Computed values

We ran r2SCAN meta-GGA on TaFe2 [Fd-3m] and found that its volume is 13.4 Å³/atom.

We ran r²SCAN+D4 on LiCH3S [P21/m] and found that its electron effective mass is 0.60 m_e.

We ran HSE06 hybrid DFT on Na2BaNb2O7 [I4/mmm] and found that its calculated band gap is 2.83 eV.

We ran HSE06 hybrid DFT on CsCu2I3 [Cmcm] and found that its calculated band gap is 3.24 eV.

We ran r2SCAN meta-GGA on NbO(PO4) (niobium oxyphosphate) [P4mm] and found that its magnetic moment is 0.00 μB/atom.

When PbSnI4 [P21/m] (temperature: 300, doping: 20) is calculated with a constant relaxation time in r²SCAN, the Seebeck coefficient with 10²⁰ electrons per cm³ at 300 K from the bands alone is -198 μV/K and the Seebeck coefficient with 10²⁰ holes per cm³ at 300 K from the bands alone is 162 μV/K.

When Cs2NiP2 [Cmcm] is calculated with r2SCAN meta-GGA, the calculated band gap is 0.72 eV.

We ran r2SCAN meta-GGA on V2O5 (vanadium pentoxide) [P1] and found that its density is 3.36 g/cm³, its energy above competing phases is 40 meV/atom and its cohesive energy is 5.80 eV/atom. In experiments on V2O5 (Pmmn), the cohesive energy is 5.6292 eV per atom (0 K). In experiments on V2O5 (rhombic, Pmmn), the density is 3.357 g/cm³ (291 K).

When NaCaAs [P4/nmm] is calculated with r²SCAN, of the electrons alone, at long wavelengths, the refractive index is 2.745 and the birefringence is 0.050.

We ran HSE06 hybrid DFT on KLaTe2 [P-3m1] and found that its calculated band gap is 2.23 eV.

When CsZnAs [Cmce] is calculated with DD-RSH-CAM with spin-orbit coupling, the calculated excess of the least direct gap over the band gap by DD-RSH-CAM is 0.00 eV.

We ran r²SCAN, for the best-conducting or the mean polarisation on ThCr2Si2-type ScCo2Si2 (remark: above a zero of ε1 at 1.97 eV that is too damped to count) and found that its energy of the lowest plasmon for the best-conducting or the mean polarisation is 19.14 eV.